Compound & Case & Theory & Remark & Result \\
\hline
the reaction Al(CH3)3Cl* → Al(CH3)3* + Cl* on Al/Cu-terminated θ-CuAl2(101) & - & harmonic transition-state theory on r2SCAN+rVV10//rev-vdW-DF2 & the same calculation in rev-vdW-DF2 missed its lab check on barriers; only an estimate, as no saddle converged & 200 °C forward rate constant, log10(k/s⁻¹) 11.7; 300 °C forward rate constant, log10(k/s⁻¹) 12.0; 400 °C forward rate constant, log10(k/s⁻¹) 12.2; common logarithm of the rate constant of the back reaction in s⁻¹ per site, at 300 °C and unit coverages 8.2 \\
Co(CO)$_{4}$* dissociation to Co(CO)$_{3}$* and CO* on Al–Co-terminated CoAl(110) with an adlayer of 14.3 Al atoms nm⁻² & supercell area of 0.91 nm² & harmonic transition-state theory on r2SCAN+rVV10//rev-vdW-DF2 & the same calculation in rev-vdW-DF2 missed its lab check on clean surfaces' barriers; the surface itself rearranges; no saddle was found on the path; the slab's lower magnetic state isn't used; may be too fast, as any rise to the separated fragments isn't counted & 200 °C forward rate constant, log10(k/s⁻¹) 6.6; 300 °C forward rate constant, log10(k/s⁻¹) 7.5; 400 °C forward rate constant, log10(k/s⁻¹) 8.1; reactive sticking coefficient at 300 °C (log10) 0.0 \\
CH$_{3}$NH* dissociation to CH$_{3}$N* + H* at the (111) surface of platinum & - & harmonic transition-state theory on rev-vdW-DF2 & this method missed its lab check on barriers & 200 °C forward rate constant, log10(k/s⁻¹) 3.4; 300 °C forward rate constant, log10(k/s⁻¹) 5.2; 400 °C forward rate constant, log10(k/s⁻¹) 6.4; common logarithm of the rate constant of the back reaction in s⁻¹ per site, at 300 °C and unit coverages 1.1 \\
SiFI3* dissociation to SiI3* and F* on Mo/Si-terminated t-MoSi2(110) & - & harmonic transition-state theory on RPBE//rev-vdW-DF2 & the saddle has no imaginary mode on a rigid slab; it probably has a faster way to split; an earlier saddle may be higher & 200 °C forward rate constant, log10(k/s⁻¹) 5.2; 300 °C forward rate constant, log10(k/s⁻¹) 6.5; 400 °C forward rate constant, log10(k/s⁻¹) 7.4; common logarithm of the rate constant of the back reaction in s⁻¹ per site, at 300 °C and unit coverages 7.0; reactive sticking coefficient at 300 °C (log10) 0.0 \\
reaction Ru(cymene)(chd)* → Ru(cymene)* + chd* on Ru(10-15) precovered with 5.9 O per nm² & 1.69 nm² cell, chd: 1,3-cyclohexadiene, cymene: p-cymene & harmonic transition-state theory on rev-vdW-DF2 & this method missed its lab check on clean surfaces' barriers; the layer rearranges into a higher form than its reference, and a lower one may exist; an adsorbate's ring lies on the surface, and has nearly left its metal; an adsorbed state may be short-lived; it may split as it lands; the barrier may be far too high, as the path may not begin at the reactant's lowest pose; the search may have missed a lower arrangement of the layer; may be too fast, as any rise to the separated fragments isn't counted & 200 °C forward rate constant, log10(k/s⁻¹) 5.8; 300 °C forward rate constant, log10(k/s⁻¹) 7.2; 400 °C forward rate constant, log10(k/s⁻¹) 8.1 \\
reaction Hf(NH2)Cp2* → HfCp2* + NH2* on Hf/N-terminated HfN(100) & - & harmonic transition-state theory on r2SCAN+rVV10//rev-vdW-DF2 & the same calculation in rev-vdW-DF2 missed its lab check on barriers & 200 °C forward rate constant, log10(k/s⁻¹) -1.0; 300 °C forward rate constant, log10(k/s⁻¹) 1.5; 400 °C forward rate constant, log10(k/s⁻¹) 3.2; common logarithm of the rate constant of the back reaction in s⁻¹ per site, at 300 °C and unit coverages 7.1 \\
the reaction cyclo[CH(O)CHCHCH2CHCH]* → cyclo[CH(O)CHCHCHCHCH]* + H* on Rh(100) & - & harmonic transition-state theory on optB88-vdW//rev-vdW-DF2 & the same calculation in rev-vdW-DF2 missed its lab check on barriers & 200 °C forward rate constant, log10(k/s⁻¹) 8.8; 300 °C forward rate constant, log10(k/s⁻¹) 9.6; 400 °C forward rate constant, log10(k/s⁻¹) 10.2; common logarithm of the rate constant of the back reaction in s⁻¹ per site, at 300 °C and unit coverages 4.5 \\
formation of SiH$_{3}$SiH$_{2}$* and H* from Si$_{2}$H$_{6}$* on the Co/Si-terminated CoSi(100) slab with CO preadsorbed at a surface density of 3.4 nm⁻² & supercell area of 1.17 nm² & harmonic transition-state theory on rev-vdW-DF2 & this method missed its lab check on clean surfaces' barriers; it may split as it lands; no saddle was found on the path & 200 °C forward rate constant, log10(k/s⁻¹) 13.0; 300 °C forward rate constant, log10(k/s⁻¹) 13.1; 400 °C forward rate constant, log10(k/s⁻¹) 13.1 \\
reaction CoO(Cp)* → Co(Cp)* + O* on Co(0001) & - & harmonic transition-state theory on RPBE//rev-vdW-DF2 & - & 200 °C forward rate constant, log10(k/s⁻¹) 8.3; 300 °C forward rate constant, log10(k/s⁻¹) 9.1; 400 °C forward rate constant, log10(k/s⁻¹) 9.7; common logarithm of the rate constant of the back reaction in s⁻¹ per site, at 300 °C and unit coverages 8.3 \\
the reaction CH2NH2* → CHNH2* + H* on Al-terminated D023-ZrAl3(110) & - & harmonic transition-state theory on rev-vdW-DF2 & this method missed its lab check on barriers & 200 °C forward rate constant, log10(k/s⁻¹) -0.3; 300 °C forward rate constant, log10(k/s⁻¹) 2.0; 400 °C forward rate constant, log10(k/s⁻¹) 3.6; common logarithm of the rate constant of the back reaction in s⁻¹ per site, at 300 °C and unit coverages 8.4 \\
surface reaction AlCl3* → AlCl2* + Cl* over η2-CuAl(001) (Al/Cu termination, b < c < a setting) & - & harmonic transition-state theory on rev-vdW-DF2 & this method missed its lab check on barriers & 200 °C forward rate constant, log10(k/s⁻¹) 7.0; 300 °C forward rate constant, log10(k/s⁻¹) 8.0; 400 °C forward rate constant, log10(k/s⁻¹) 8.7; common logarithm of the rate constant of the back reaction in s⁻¹ per site, at 300 °C and unit coverages 9.0; reactive sticking coefficient at 300 °C (log10) 0.0 \\
Nb(CH$_{3}$)$_{3}$Cl$_{2}$* dissociation to Nb(CH$_{3}$)$_{2}$Cl$_{2}$* and CH$_{3}$* on the Si-terminated NbSi$_{2}$(10-12) surface at a precoverage of 5.2 I nm⁻² & supercell area of 1.53 nm² & harmonic transition-state theory on optB88-vdW//rev-vdW-DF2 & the same calculation in rev-vdW-DF2 missed its lab check on clean surfaces' barriers; the layer rearranges into a higher form than its reference, and a lower one may exist; may be too fast, as any rise to the separated fragments isn't counted & 200 °C forward rate constant, log10(k/s⁻¹) -18.5; 300 °C forward rate constant, log10(k/s⁻¹) -13.9; 400 °C forward rate constant, log10(k/s⁻¹) -10.6; common logarithm of the reaction probability per surface collision from the gas phase at 300 °C, layer blocking not included -23.7 \\
the reaction SiCl4* → SiCl3* + Cl* on Si-terminated tetragonal WSi2(112) precovered with 4.0 N(CH3)2 per nm² & 1.24 nm² cell & harmonic transition-state theory on rev-vdW-DF2 & this method missed its lab check on clean surfaces' barriers; the barrier may be too low, as DFT didn't follow the whole path; may be too fast, as any rise to the separated fragments isn't counted & 200 °C forward rate constant, log10(k/s⁻¹) 4.4; 300 °C forward rate constant, log10(k/s⁻¹) 6.0; 400 °C forward rate constant, log10(k/s⁻¹) 7.1; common logarithm of the reaction probability per surface collision from the gas phase at 300 °C, layer blocking not included -7.1 \\
elementary step SiH$_{3}$N(CH$_{3}$)$_{2}$* → SiH$_{2}$N(CH$_{3}$)$_{2}$* + H* on the Si termination of TaSi$_{2}$(10-12) at 17.7 nm⁻² Ta precoverage & supercell area of 1.53 nm² & harmonic transition-state theory on RPBE//rev-vdW-DF2 & an adsorbed state may be short-lived; it may split as it lands; the layer has a lower arrangement that the search missed; may be too fast, as any rise to the separated fragments isn't counted & 200 °C forward rate constant, log10(k/s⁻¹) 10.5; 300 °C forward rate constant, log10(k/s⁻¹) 11.0; 400 °C forward rate constant, log10(k/s⁻¹) 11.3 \\
reaction Pt(CH3)3(Cp)* → Pt(CH2)(CH3)2(Cp)* + H* on Si-terminated PtSi(011) (axes b < a < c) precovered with 5.7 Cl per nm² & supercell area of 1.58 nm² & harmonic transition-state theory on r2SCAN+rVV10//rev-vdW-DF2 & the same calculation in rev-vdW-DF2 missed its lab check on clean surfaces' barriers; the surface itself rearranges; the layer rearranges into a higher form than its reference, and a lower one may exist; may be too fast, as any rise to the separated fragments isn't counted & 200 °C forward rate constant, log10(k/s⁻¹) -18.2; 300 °C forward rate constant, log10(k/s⁻¹) -13.1; 400 °C forward rate constant, log10(k/s⁻¹) -9.5; common logarithm of the reaction probability per surface collision from the gas phase at 300 °C, layer blocking not included -27.0 \\
splitting of RuH(PF$_{3}$)$_{2}$* into RuH(PF$_{3}$)* + PF$_{3}$* on the mixed aluminum/ruthenium-terminated RuAl(110) surface & - & harmonic transition-state theory on optB88-vdW//rev-vdW-DF2 & the same calculation in rev-vdW-DF2 missed its lab check on barriers & 200 °C forward rate constant, log10(k/s⁻¹) 9.4; 300 °C forward rate constant, log10(k/s⁻¹) 9.9; 400 °C forward rate constant, log10(k/s⁻¹) 10.3 \\
loss of one H atom from adsorbed CH$_{2}$C(CH$_{2}$)NH$_{2}$ to the surface, forming CH$_{2}$C(CH$_{2}$)NH* and H*, on Al-terminated NiAl(100) & - & harmonic transition-state theory on rev-vdW-DF2 & this method missed its lab check on barriers & 200 °C forward rate constant, log10(k/s⁻¹) 5.5; 300 °C forward rate constant, log10(k/s⁻¹) 6.8; 400 °C forward rate constant, log10(k/s⁻¹) 7.6; common logarithm of the rate constant of the back reaction in s⁻¹ per site, at 300 °C and unit coverages -3.6 \\
reaction SiH3N(CH3)2* → N(CH3)2* + SiH3* on Ni/Si-terminated NiSi(111) precovered with 3.5 N(CH3)2 per nm² & supercell area of 1.16 nm² & harmonic transition-state theory on r2SCAN+rVV10//rev-vdW-DF2 & the same calculation in rev-vdW-DF2 missed its lab check on clean surfaces' barriers; an adsorbed state may be short-lived; the barrier may be far too high, as the path may not begin at the reactant's lowest pose; the layer rearranges into a higher form than its reference, and a lower one may exist; getting through the layer probably has a higher barrier; may be too fast, as any rise to the separated fragments isn't counted & 200 °C forward rate constant, log10(k/s⁻¹) 4.5; 300 °C forward rate constant, log10(k/s⁻¹) 5.4; 400 °C forward rate constant, log10(k/s⁻¹) 6.1 \\
splitting of surface-bound H$_{2}$O into surface-bound OH and one hydrogen adatom on iridium (111) precovered with methylcyclopentadienyl at an areal density of 1.9 nm⁻² & supercell area of 1.61 nm² & harmonic transition-state theory on r2SCAN+rVV10//rev-vdW-DF2 & the same calculation in rev-vdW-DF2 missed its lab check on clean surfaces' barriers & 200 °C forward rate constant, log10(k/s⁻¹) 5.5; 300 °C forward rate constant, log10(k/s⁻¹) 6.4; 400 °C forward rate constant, log10(k/s⁻¹) 7.1; common logarithm of the rate constant of the back reaction in s⁻¹ per site, at 300 °C and unit coverages 7.1 \\
the reaction SiI3OCH3* → SiI2OCH3* + I* on Si-terminated ZrSi2(021) (axes c < a < b) & - & harmonic transition-state theory on RPBE//rev-vdW-DF2 & the reactant is unbound in this method, so this means little & 200 °C forward rate constant, log10(k/s⁻¹) 10.3; 300 °C forward rate constant, log10(k/s⁻¹) 10.8; 400 °C forward rate constant, log10(k/s⁻¹) 11.1 \\
reaction MoO2(acac)2* → MoO2(acac)* + acac* on Mo(110) precovered with 4.6 NH per nm² & 1.75 nm² cell, acac: acetylacetonate & harmonic transition-state theory on RPBE//rev-vdW-DF2 & only an estimate, as no saddle converged; may be too fast, as any rise to the separated fragments isn't counted & 200 °C forward rate constant, log10(k/s⁻¹) -0.1; 300 °C forward rate constant, log10(k/s⁻¹) 2.4; 400 °C forward rate constant, log10(k/s⁻¹) 4.1; common logarithm of the reaction probability per surface collision from the gas phase at 300 °C, layer blocking not included -2.8 \\
the reaction SiCl2OH* → SiCl2* + OH* on Si-terminated Mo5Si3(110) & - & harmonic transition-state theory on RPBE//rev-vdW-DF2 & - & 200 °C forward rate constant, log10(k/s⁻¹) 8.6; 300 °C forward rate constant, log10(k/s⁻¹) 9.4; 400 °C forward rate constant, log10(k/s⁻¹) 10.0; common logarithm of the rate constant of the back reaction in s⁻¹ per site, at 300 °C and unit coverages 9.2 \\
the reaction NH3* + Br* → NH2* + HBr* on Sc/Si-terminated ScSi(010) (axes c < a < b) & - & harmonic transition-state theory on rev-vdW-DF2 & this method missed its lab check on barriers; a lower minimum lies just before the saddle & common logarithm of the rate constant of the forward reaction in s⁻¹ per site, at 200 °C and unit coverages -12.8; common logarithm of the rate constant of the forward reaction in s⁻¹ per site, at 300 °C and unit coverages -8.5; common logarithm of the rate constant of the forward reaction in s⁻¹ per site, at 400 °C and unit coverages -5.4 \\
TiCl$_{4}$(ads) → TiCl$_{3}$(ads) + Cl(ads) on TiSi$_{2}$(111) (C54 phase, Si termination, I precoverage 5.9 nm⁻²) & supercell area of 1.36 nm² & harmonic transition-state theory on r2SCAN+rVV10//rev-vdW-DF2 & the same calculation in rev-vdW-DF2 missed its lab check on clean surfaces' barriers; the layer has a lower arrangement that the search missed; only an estimate, as no saddle converged; may be too fast, as any rise to the separated fragments isn't counted & 200 °C forward rate constant, log10(k/s⁻¹) 6.0; 300 °C forward rate constant, log10(k/s⁻¹) 7.0; 400 °C forward rate constant, log10(k/s⁻¹) 7.6 \\